Calculated properties

## monolayer MoS2, after adsorbing 1.4 F per nm², 1.40 nm² cell
r²SCAN+rVV10 results
change in vacuum level on surface modification, aligned to the potential in the slab interior: 0.22 eV

## Si0.5Ge0.5(100), with OH on each dimer's Si and H on its Ge, on alternate sides of the row, after replacing 0.8 OH per nm² by Cl, 1.23 nm² cell
rev-vdW-DF2//r²SCAN+rVV10 results
remark: one random arrangement of the alloy; r2SCAN+rVV10 missed its lab check on level shifts
change in vacuum level on surface modification, aligned to the potential in the slab interior: 0.52 eV

## restructured clean m-HfO2(001) after substituting 2 F for each of 0.9 O atoms per nm², 1.05 nm² cell
rev-vdW-DF2//r²SCAN+rVV10 results
remark: a rebuilt layer, which a real surface needn't reach
change in vacuum level on surface modification, aligned to the potential in the slab interior: -0.07 eV

## bixbyite-type In2O3(111) prehydroxylated with 3.4 OH/nm² in bridge sites, after uptake of 3.4 HF/nm², 1.78 nm² cell
r²SCAN+rVV10 results
remark: a rebuilt layer, which a real surface needn't reach
change in vacuum level on surface modification, aligned to the potential in the slab interior: 1.58 eV

## restructured clean β-Si3N4(0001) after N-to-F exchange of 4.0 N nm⁻² at 3 F per N removed, 1.50 nm² cell
HSE06//r²SCAN+rVV10 results
remark: a rebuilt layer, which a real surface needn't reach
change in vacuum level on surface modification, aligned to the potential in the slab interior: 1.22 eV

## initially bare anatase TiO2(101), after replacing 2.6 O per nm² by 2 Br each, 1.16 nm² cell
r²SCAN+rVV10 results
change in vacuum level on surface modification, aligned to the potential in the slab interior: 0.88 eV

## AlN(10-10), with one NH2 on each top Al and one H on each top N, after replacing 2.2 NH2 per nm² by Cl, 0.93 nm² cell
r²SCAN+rVV10 results
change in vacuum level on surface modification, aligned to the potential in the slab interior: 0.88 eV

## a rearranged form of amorphous InGaZnO4 with OH, after adsorbing 3.4 HCl per nm², 1.16 nm² cell
RPBE//r²SCAN+rVV10 results
remark: a rebuilt layer, which a real surface needn't reach; one patch of a glass that a learned potential made
change in vacuum level on surface modification, aligned to the potential in the slab interior: 1.25 eV

## Si(110)-H surface with 4.8 nm⁻² of additional adsorbed H on top of one H per top Si atom, 1.25 nm² cell
RPBE//r²SCAN+rVV10 results
remark: a rebuilt layer, which a real surface needn't reach; r2SCAN+rVV10 missed its lab check on level shifts
change in vacuum level on surface modification, aligned to the potential in the slab interior: 0.06 eV

## ZnO (0001) facet (wurtzite, fluorinated, bridging F density 5.6 nm⁻²) after an areal HF uptake of 1.8 nm⁻², 1.08 nm² cell
rev-vdW-DF2//r²SCAN+rVV10 results
remark: a rebuilt layer, which a real surface needn't reach; the polar slab has an unscreened field
change in vacuum level on surface modification, aligned to the potential in the slab interior: -0.49 eV

## hydroxylated rutile SnO2(110), with 4.7 terminal OH and 4.7 bridging OH per nm², after replacing 7.0 OH per nm² by Cl, 1.29 nm² cell
rev-vdW-DF2//r²SCAN+rVV10 results
remark: sensitive to the slab's thickness
change in vacuum level on surface modification, aligned to the potential in the slab interior: 1.02 eV

## HBr adsorbed on clean Ge(100)-p(2×2) with tilted dimers, 4.7 molecules nm⁻², 1.28 nm² cell
RPBE//r²SCAN+rVV10 results
remark: a rebuilt layer, which a real surface needn't reach; r2SCAN+rVV10 missed its lab check on level shifts
change in vacuum level on surface modification, aligned to the potential in the slab interior: 0.90 eV

## initially bare α-Al2O3(0001), after replacing 0.7 O per nm² by 2 Cl each, 1.37 nm² cell
RPBE//r²SCAN+rVV10 results
change in vacuum level on surface modification, aligned to the potential in the slab interior: 1.25 eV

## restructured bare (010) surface of β-Ga2O3 following adsorption of 20.4 hydrogen atoms per square nanometer, 1.37 nm² cell
r²SCAN+rVV10 results
remark: a rebuilt layer, which a real surface needn't reach
change in vacuum level on surface modification, aligned to the potential in the slab interior: -1.36 eV

## hydroxylated α-cristobalite SiO2(101) (4.9 single silanols/nm²) after adsorption of 3.7 HF/nm², 1.63 nm² cell
r²SCAN+rVV10 results
change in vacuum level on surface modification, aligned to the potential in the slab interior: 0.56 eV

## a rearranged form of hydroxylated hexagonal La2O3(0001), with OH, after adsorbing 6.7 HF per nm², 1.20 nm² cell
HSE06//r²SCAN+rVV10 results
remark: a rebuilt layer, which a real surface needn't reach
change in vacuum level on surface modification, aligned to the potential in the slab interior: 1.09 eV